DFT results

At the PET-OMat-S (machine-learned potential) level, Hf₂CSi in R3̄m, #166 shows an E_form of -0.8 eV atom⁻¹. At the PW91 level, BaPbHf2O6 in P4/mmm shows an E_form of -3.1 eV atom⁻¹. According to DFT (PBE), LaGdCu₂O₄ in C2/m, #12 has an E_form of -2.3 eV atom⁻¹. At the PBE+D3 level, BiAlO3 in R-3c (remark: doubtful: it includes the strain energy of another functional's geometry) shows an E_form of -2.0 eV atom⁻¹. According to DFT (PBE), TaNbP₂ in P3m1, #156 (remark: doubtful: it includes the strain energy of another functional's geometry) has an E_form of -0.2 eV atom⁻¹. According to DFT (LDA), Zn₂STe in P3m1, #156 (P3m1 order with 38% unlike pairs) has an E_form of -0.6 eV atom⁻¹. According to SevenNet-0 (machine-learned potential), sodium lanthanum titanate (NaLaTi₂O₆) in Amm2, #38 has an E_form of -3.1 eV atom⁻¹. According to DFT (r2SCAN), Ni₃Ag₃Sn₂ in Pm, #6 (remark: doubtful: it includes the strain energy of another functional's geometry) has an E_form of 0.2 eV atom⁻¹. At the r²SCAN+rVV10 level, MnS2 in Fd-3m (spins ferromagnetic) (remark: doubtful: it includes the strain energy of another functional's geometry) shows an E_form of -0.8 eV atom⁻¹. Measurements on MnS2 (hauerite, Pa-3) find a formation enthalpy of -223.8 kJ/mol (298 K). According to PW91, calcium zirconate (CaZrO₃) in I4/mcm, #140 (remark: doubtful: it includes the strain energy of another functional's geometry) has an E_form of -3.3 eV atom⁻¹. In the lab, CaZrO3 (perovskite, Pnma) shows a formation enthalpy of -1766.9 kJ/mol (298.15 K). According to MACE-MPA-0 (machine-learned potential), In₂PAs in R3m, #160 has an E_form of -0.2 eV atom⁻¹. According to DFT (PBE), Ag3Zn3Ge2 in Pmm2 has an E_form of 0.1 eV atom⁻¹. According to rev-vdW-DF2, InGaSe₂ in Cm, #8 has an E_form of -0.5 eV atom⁻¹. According to PET-OMat-S (machine-learned potential), KHgBr₃ in R3̄c, #167 has an E_form of -1.1 eV atom⁻¹. When KHgBr3 (phase not stated) is measured, the formation enthalpy is -550.2 kJ/mol. According to DFT (PBEsol), Mo₃Mn₃IrAu in Pm, #6 (remark: doubtful: it includes the strain energy of another functional's geometry) has an E_form of 0.0 eV atom⁻¹. According to PET-OMat-S (machine-learned potential), Pd3Ga2Sb2 in C2/m has an E_form of -0.4 eV atom⁻¹. According to DFT (PBE), cubic perovskite strontium hafnium sulfide has an E_form of -1.8 eV atom⁻¹. According to DFT (r2SCAN), gallium phosphide (GaP) in P6₃/mmc, #194 (remark: doubtful: it includes the strain energy of another functional's geometry) has an E_form of 0.0 eV atom⁻¹. Experimentally, GaP (sphalerite, F-43m) has a formation enthalpy of -24.8 kcal/mol (298 K, from cell with red phosphorus, emf). At the WC level, lithium tantalate (LiTaO₃) in Pnma, #62 (remark: doubtful: it includes the strain energy of another functional's geometry) shows an E_form of -2.8 eV atom⁻¹. As measured, LiTaO3 (hexagonal, R3c) has a formation enthalpy of -1419.2 kJ/mol (298 K). According to DFT (PBEsol), HfNb₃Se₈ in Cmmm, #65 has an E_form of -0.8 eV atom⁻¹. According to DFT (PBE), CrZnSSe in Cm (remark: not the ground state) has an E_form of -0.5 eV atom⁻¹. According to DFT (r2SCAN), half-Heusler niobium iron antimonide has an E_form of -0.3 eV atom⁻¹. According to DFT (PBEsol), aluminum antimonide (AlSb) in Cm, #8 (started as Cm) has an E_form of 0.1 eV atom⁻¹. Experiment gives AlSb (F-43m) a formation enthalpy of -12.034 kcal/mol (298 K). According to PBE+D3(BJ), Al₂AsSb in R3m, #160 has an E_form of -0.2 eV atom⁻¹.